DFT results

vdW-DF-C09 run on Pb3SSe2 (100) surface (space group P21/m), 14.8 Å thin film finished: valence band maximum below the vacuum level = 4.74 eV
HISS run on CdCa2O3 (001) surface (space group Immm), 10.0 Å thin film finished: valence band maximum below the vacuum level = 4.53 eV
r²SCAN+D3(BJ) run on SbSe2 (space group C2/m), sheet, 2 layers finished: valence band maximum below the vacuum level = 5.24 eV
r²SCAN+D3(BJ)-ATM run on GaAuAg2F6 (010) surface (space group C2/m), 4.3 Å thin film finished: valence band maximum below the vacuum level = 6.62 eV